Calculated properties

Q: What does band alignment in G0W0 (on r2SCAN's bands) give for the (100) surface of Zn3SnO2F6 [P2/m]?
A: The G0W0 ionization potential is 10.50 eV and the G0W0 electron affinity of the most stable surface is 4.79 eV.

Q: What does band alignment in G0W0 (on r2SCAN's bands) give for the (0001) surface of Ga3Al2O6(AsO4) [R-3]?
A: The G0W0 ionization potential is 11.22 eV and the G0W0 electron affinity of the most stable surface is 6.03 eV.